DFT results

Crystal	Space group	Functional	Energy of mixing from Cd4HgTe5 and Cd4HgSe5 in the Imm2 structure [meV/atom]
Cd4HgTeSe4	#8	GGA-PBEsol	10.57